{"compound": "Zn3Sb2S2Cl8", "space_group": "C2/m", "method": "PET-MAD-S 1.6 (machine-learned potential)", "K0 [GPa]": 25}
{"compound": "Pd", "space_group": "Fm-3m", "method": "optB88-vdW", "K0 [GPa]": 168, "experiment": "bulk modulus 180.8 GPa (298 K, isothermal)"}